SiSn (P-3m1), +2% uniaxial strain along [11-20] by HSE06 => E_strain 3.779 meV/atom, uniaxial tensile stress (negative in compression) 2.237 GPa
Cs2Te3 (Cmc21), +1% uniaxial strain along [100] by MACE-MPA-0 (machine-learned potential) => E_strain 0.168 meV/atom, uniaxial tensile stress (negative in compression) 0.112 GPa
Sr2PtNiO6 (R-3), -0.5% isotropic strain within the (11-20) plane by SevenNet-l3i5 (machine-learned potential) => E_strain 0.282 meV/atom, mean biaxial stress (tension positive) -0.699 GPa
silicon-III, uniaxial [110] strain of +3%, laterally clamped by spline MEAM (force field) => E_strain 11.26 meV/atom, uniaxial tensile stress (negative in compression) 5.793 GPa
α-Ga4GeO8 (C2/m), under uniaxial strain of -1.5% in the [010] direction by MACE-MPA-0 (machine-learned potential) => E_strain 2.073 meV/atom, uniaxial tensile stress (negative in compression) -3.977 GPa
SrCu2O2 (I41/amd), ε_biax = +1.5% in the (110) plane, all other strains zero by PBEsol => E_strain 3.668 meV/atom
Mg5Pd4Pt (P4/mmm), applied [100]–[001] shear of +3.38% by PET-OMAD-S (machine-learned potential) => E_strain 3.835 meV/atom, τ_shear 2.341 GPa
Fe2Co (P-3m1), +2.4% biaxial strain in the (0001) plane by MACE-MPA-0 (machine-learned potential) => E_strain 17.19 meV/atom, mean biaxial stress (tension positive) 9.435 GPa
BaLaMn2S5 (P4/mmm), ε_biax = +1.5% in the (001) plane, all other strains zero by MACE-MPA-0 (machine-learned potential) => E_strain 5.362 meV/atom, mean biaxial stress (tension positive) 2.427 GPa
Ba2Lu2O5 (Ima2), +1.5% isotropic strain within the (100) plane by r2SCAN => E_strain 3.149 meV/atom, mean biaxial stress (tension positive) 2.252 GPa
cubic nickel(II) oxide, -0.8% isotropic strain within the (001) plane by LDA (remark: not the ground state; doubtful) => E_strain 1.393 meV/atom, mean biaxial stress (tension positive) -3.356 GPa
Sr2Pd4As3Pb (P-4m2), -2.25% isotropic strain within the (110) plane by MS-B86bl (remark: doubtful) => E_strain 7.561 meV/atom